β-Ga2O3 (space group C2/m), Be on Ga's site next to Sn on Ga's site, charge +1, spin 1/2, on the Ga site with 4 O at a mean 1.84 Å and the Ga site with 6 O at a mean 2.00 Å, about Cs symmetry, nucleus: Ga with 4 O at 1.83 to 1.88 Å, 3.36 Å from the atom with the most spin, mean of 2 alike | HSE06 hybrid DFT (remark: the isotropic part lacks core polarization) | isotropic hf interaction constant a of ⁶⁹Ga -3.13 MHz | ⁶⁹Ga anisotropic hyperfine parameter b (A∥ = a + 2b) 0.42 MHz
wurtzite GaN, Rh interstitial defect, charge 0, spin 1/2, about C1 symmetry, nucleus: Ga with 3 N at 1.87 to 2.23 Å and 1 Rh at 2.21 Å, 2.21 Å from the atom with the most spin | DD-PBE0 on HSE06 geometries (remark: the isotropic part lacks core polarization) | isotropic hf interaction constant a of ⁶⁹Ga 59.7 MHz | ⁶⁹Ga anisotropic hyperfine parameter b (A∥ = a + 2b) 4.35 MHz